transition-state theory on rev-vdW-DF2//r2SCAN+rVV10 run on α-cristobalite SiO2(101) surface with 4.9 single silanol groups/nm², reaction O-SiI3* + H2O → O-SiI2(OH)* + HI (co-reactant's ligand exchange; following O-H* + SiI4 → O-SiI3* + HI; the grafted Si is bonded to one O of the surface), cell area 1.63 nm² (remark: r2SCAN+rVV10 missed its lab check on barriers) finished: log10 of the rate of crossing the barrier in s⁻¹ (from the gas at 1 Torr, per free site, 100 °C) = -1.0, log10 of the rate of crossing the barrier in s⁻¹ (from the gas at 1 Torr, per free site, 200 °C) = -0.7, log10 of the rate of crossing the barrier in s⁻¹ (from the gas at 1 Torr, per free site, 300 °C) = -0.4, log10 of the rate of crossing the barrier in s⁻¹ (from the gas at 1 Torr, per free site, 400 °C) = -0.3, log10 of the rate constant of crossing the barrier in s⁻¹ (from the adsorbed state, 100 °C) = 1.1, log10 of the rate constant of crossing the barrier in s⁻¹ (from the adsorbed state, 200 °C) = 3.3